DFT results

tantalum digermanide [P3_212, trigonal], Sb_Ge defect, 1 in every 18 substituted by PBEsol → density of electronic states g(E) within roughly 0.4 eV on either side of the Fermi level 0.327 states/eV per atom
BaMgPt2Zn [I-4m2], neutral Zn vacancy, 25-atom cell by EV93 → density of electronic states g(E) within roughly 0.4 eV on either side of the Fermi level 0.346 states/eV per atom
Ni7Zn3 intermetallic [C2/m, monoclinic] by HSE03 → density of electronic states g(E) within roughly 0.4 eV on either side of the Fermi level 0.334 states/eV per atom, spin polarisation in the vicinity of the Fermi level -34.09 %, maximum local spin moment 0.832 Bohr magnetons
BaCu2GaSe4 (barium copper gallium selenide) [I-42m, tetragonal] by HISS → density of electronic states g(E) within roughly 0.4 eV on either side of the Fermi level 0.309 states/eV per atom
LaFe3Ge2 [P63/mmc], neutral O interstitial, 36-atom cell by HSE12 (remark: doubtful: the cell's symmetry or starting geometry may have kept it from a lower structure) → density of electronic states g(E) within roughly 0.4 eV on either side of the Fermi level 0.331 states/eV per atom
Mg4Pd5Au4 [P-1], Fe substituting for Pd (next to 3 Au, 5 Mg and 4 Pd), 1 in 10 by HISS → density of electronic states g(E) within roughly 0.4 eV on either side of the Fermi level 0.260 states/eV per atom, spin polarisation in the vicinity of the Fermi level -1.43 %, net μ_spin per cell 3.651 Bohr magnetons, maximum local spin moment 3.631 Bohr magnetons
HfW3Mo4N8 (hafnium tungsten molybdenum nitride) [Pm, monoclinic] by HSE06 → density of electronic states g(E) within roughly 0.4 eV on either side of the Fermi level 0.274 states/eV per atom
LaAg4Sn intermetallic [F-43m, cubic], V_La (q = 0) defect, periodic cell with 24 atoms by r2SCAN → density of electronic states g(E) within roughly 0.4 eV on either side of the Fermi level 0.297 states/eV per atom
CaZn4Si3 [P4/mmm], As substituting for Si (5-fold site), 8.33% As by PBEsol → density of electronic states g(E) within roughly 0.4 eV on either side of the Fermi level 0.205 states/eV per atom
Cu3SbSe4 [I-42m, tetragonal] by LDA → density of electronic states g(E) within roughly 0.4 eV on either side of the Fermi level 0.387 states/eV per atom
Co4PtNi3 intermetallic [Pmma, orthorhombic], Pt_Co (q = 0) defect (site 1 of 2), periodic cell with 32 atoms by r2SCAN+rVV10 → density of electronic states g(E) within roughly 0.4 eV on either side of the Fermi level 0.833 states/eV per atom, spin polarisation in the vicinity of the Fermi level -67.94 %, net μ_spin per cell 39.77 Bohr magnetons, maximum local spin moment 2.062 Bohr magnetons
Sr4Fe4O11 (strontium iron oxide) [Cmmm, orthorhombic], F_O defect (site 1 of 3), 1 in every 22 substituted by HSE06 (remark: not the ground state) → density of electronic states g(E) within roughly 0.4 eV on either side of the Fermi level 0.004 states/eV per atom, net μ_spin per cell 35 Bohr magnetons, maximum local spin moment 4.093 Bohr magnetons
PtPd4Se8 (platinum palladium selenide) [R-3m, rhombohedral], V_Pd (q = 0) defect (site 2 of 2), periodic cell with 52 atoms by PBEsol → density of electronic states g(E) within roughly 0.4 eV on either side of the Fermi level 0.457 states/eV per atom
ScCoBN [P4/nmm, tetragonal] by r2SCAN+SOC → density of electronic states g(E) within roughly 0.4 eV on either side of the Fermi level 0.334 states/eV per atom
Mg2Ir5AlB2 (magnesium iridium aluminum boride) [P4/mbm, tetragonal], C_i (q = 0) defect, periodic cell with 40 atoms by HISS → density of electronic states g(E) within roughly 0.4 eV on either side of the Fermi level 0.159 states/eV per atom
CaAg2Zn9 intermetallic [C2/m, monoclinic], V_Zn (q = 0) defect (site 2 of 3), periodic cell with 36 atoms by r2SCAN+D3(BJ) → density of electronic states g(E) within roughly 0.4 eV on either side of the Fermi level 0.264 states/eV per atom